Calculated properties

Formula & Symmetry & Method & Result \\
\hline
hexagonal B$_4$HfSiTa$_2$ & P-6m2 & DFT-PBEsol & energy of formation -0.81 eV per atom \\
orthorhombic BaCo$_2$Si$_2$ & Pnma & DFT (r2SCAN) & bulk modulus 57 GPa \\